We ran r2SCAN+rVV10 on C17H8Br2O3 (space group C2/c) and found that its C 2p PDOS per atom integrated over occupied states is 2.6, its occupied C 2p band centre relative to the VBM is -4.95 eV, its H 1s PDOS per atom integrated over occupied states is 0.7, its occupied H 1s band centre relative to the VBM is -6.14 eV, its O 2p PDOS per atom integrated over occupied states is 4.3 and its occupied O 2p band centre relative to the VBM is -4.67 eV.

When C15H16Cl4S2Sn (space group C2/c) is calculated with r2SCAN+rVV10, the energy spacing of the two uppermost valence bands is 0.18 eV.

We ran r2SCAN on La2Pt6Zn (space group P-3m1) and found that its V/N is 19 Å^3/atom.

When SrCaMo2O8 (space group I-4m2) is calculated with r2SCAN, the average QTAIM charge of Sr is 1.68 e, the average QTAIM charge of Ca is 1.68 e, the average QTAIM charge of Mo is 2.70 e and the average QTAIM charge of O is -1.10 e.

When HfAg3 (space group P4/nmm) is calculated with r2SCAN, the ΔH_f is 0.0 eV/atom.

We ran HSE06 on Sc2SiSe (space group P4/mmm) and found that its theoretical band gap is 0.0 eV.

We ran r2SCAN+rVV10 on La4B4Br5 (space group C2/m) and found that its lightness (L*) is 60, its CIE a* is -14, its b* (CIELAB color) is 12 and its CIELAB chroma is 19.

We ran r2SCAN+U on CuCoV4O12 (space group P1) and found that its electric field gradient V_zz at Cu is -18.5 ×10²¹ V/m², its EFG asymmetry parameter η at the Cu site is 0.07, its Cu quadrupolar coupling constant C_Q (absolute value) is 98.5 MHz, its max. NQR freq. (Cu) is 49.3 MHz, its electric field gradient V_zz at Co is 7.90 ×10²¹ V/m² and its EFG asymmetry parameter η at the Co site is 0.80.

We ran r2SCAN on K2B6H6 (space group Fm-3m) and found that its elastic shear modulus is 9.2 GPa, its elastic modulus (E) is 23.5 GPa, its Poisson's ratio σ is 0.28, its density ρ is 1.46 g/cm³, its modulus of hydrostatic compression is 18.0 GPa and its universal elastic anisotropy index is 0.15.

When Zr8C2N (space group C2/m) is calculated with r2SCAN, the electric field gradient V_zz at C is 1.56 ×10²¹ V/m², the EFG asymmetry parameter η at the C site is 0.12, the electric field gradient V_zz at N is -0.94 ×10²¹ V/m², the EFG asymmetry parameter η at the N site is 0.51, the N quadrupolar coupling constant C_Q (absolute value) is 0.462 MHz and the max. NQR freq. (N) is 0.406 MHz.

When CaNiIrSi2 (space group I-4m2) is calculated with r2SCAN, the normalized volume derivative of the magnetic moment, (V/M)(dM/dV) is 7.41 and the modulus of hydrostatic compression is 124 GPa.

We ran r2SCAN on Pd2AuSb (space group P4/mmm) and found that its lightness (L*) is 81, its CIE a* is 2, its b* (CIELAB color) is 2 and its CIELAB chroma is 2.